DFT results

LaScO2S (space group #99)
functional: r2SCAN meta-GGA
number of electrons in occupied 5d states per La atom: 1.3
barycentre of the filled part of the La 5d band referenced to the valence band edge E_v: -2.59 eV
number of electrons in occupied 4f states per La atom: 0.2
barycentre of the filled part of the La 4f band referenced to the valence band edge E_v: -1.68 eV
number of electrons in occupied 3d states per Sc atom: 1.3
barycentre of the filled part of the Sc 3d band referenced to the valence band edge E_v: -2.61 eV